Calculated properties

Compound & Case & Theory & Remark & Result \\
\hline
hydroxylated α-cristobalite SiO₂(101) (4.9 OH/nm², single silanols) & etch step (*O)2(*S)SiF + HF(g) → (*O)2SiF2 + *SH (HF breaking the Si-S back bond; S in place of one of the site's O neighbours), 1.63 nm² supercell & HSE06-D3(BJ)//r²SCAN+rVV10 & not checked against measurements & adsorption energy before reaction (negative if bound) -0.70 eV; reaction energy (from the separated reactants to the product) -0.01 eV \\
H-passivated Si(100)-(2×1), each dimer atom bonded to one H & reaction Si-H* + MoO2Cl2 → Si-Cl* + MoHO2Cl (ligand's swap with surface hydrogen), surface cell area 1.18 nm² & r²SCAN+rVV10 & not checked against measurements & adsorption energy before reaction (negative if bound) -0.44 eV; reaction energy (from the separated reactants to the separated products) 0.55 eV; reaction energy (from the separated reactants to the adsorbed products, before desorption) 0.06 eV; desorption energy of the gaseous product 0.49 eV \\
hydroxylated α-Al₂O₃ substrate, (0001) face, bridging OH site density 15.3 nm⁻² & reaction O-H* + SiCl4 → O-SiCl3* + HCl (first ligand exchange), surface cell area 1.37 nm² & rev-vdW-DF2//r²SCAN+rVV10 & not checked against measurements & adsorption energy before reaction (negative if bound) -0.40 eV; reaction energy (from the separated reactants to the separated products) -0.30 eV; reaction energy (from the separated reactants to the separated products, at the best site found) -0.45 eV \\
(111)B-oriented GaAs with a clean 2×2 surface & reaction In(CH3)3(g) → In(CH3)2* + CH3* (dissociative adsorption) at two atoms of one trimer (bare As and bare As), surface cell area 1.66 nm² & RPBE//r²SCAN+rVV10 & not checked against measurements & adsorption energy before reaction (negative if bound) 0.27 eV; reaction energy (from the separated reactants to the product, at the best site found) -0.02 eV \\
β-Si₃N₄(0001) surface with 6.0 OH groups and 6.0 NH groups per nm² & etch step (*N)2(*NH)Si(OH) + HF(g) → (*N)(*NH)SiF(OH) + *NH (HF breaking the Si-N back bond (to *N), with a neighbouring group of the surface as the proton's relay), 1.50 nm² supercell & HSE06-D3(BJ)//r²SCAN+rVV10 with a CCSD(T) cluster correction & not checked against measurements; the surface is metastable, as it has a lower form & adsorption energy before reaction (negative if bound) -0.46 eV; reaction energy (from the separated reactants to the product) 0.22 eV \\
otherwise H-covered (112̄0) surface of 4H-SiC & reaction Al(CH3)3(g) → Al(CH3)2* + CH3* (dissociative adsorption; Al(CH3)2 goes to the C atom and CH3 to the Si atom) at two bonded surface atoms (bare Si and bare C), surface cell area 1.07 nm² & HSE06-D3(BJ)//r²SCAN+rVV10 & not checked against measurements & adsorption energy before reaction (negative if bound) -1.08 eV; reaction energy (from the separated reactants to the product) -3.57 eV \\
(100)-(2×1) Si₀.₅Ge₀.₅ with one H on each dimer atom & etch step (*Ge)(*GeH)(*Si)SiH + HCl(g) → (*Ge)(*GeH)(*Si)SiCl + H2(g) (HCl replacing H), initial bond lengths at one Si site: Si–H 1.49 Å, Si–Si 2.36 Å, Si–Ge 2.40 and 2.45 Å, cell area 1.22 nm² & rev-vdW-DF2//r²SCAN+rVV10 & not checked against measurements; one random arrangement of the alloy & adsorption energy before reaction (negative if bound) -0.16 eV; reaction energy (from the separated reactants to the separated products) -0.86 eV; reaction energy (from the separated reactants to the adsorbed products, before desorption) -0.90 eV; desorption energy of the gaseous product 0.04 eV \\
fluorinated β-Ga₂O₃(010), θ(F) = 11.6 nm⁻² & ligand transfer F* + SiCl4 → Cl* + SiFCl3, which hands Cl to a top Ga atom (originally bonded to 3 F and 2 O), surface unit cell of 1.37 nm² & HSE06-D3(BJ)//r²SCAN+rVV10 & not checked against measurements; the surface is metastable, as it has a lower form & adsorption energy before reaction (negative if bound) -0.72 eV; reaction energy (from the separated reactants to the adsorbed products, before desorption) -0.84 eV \\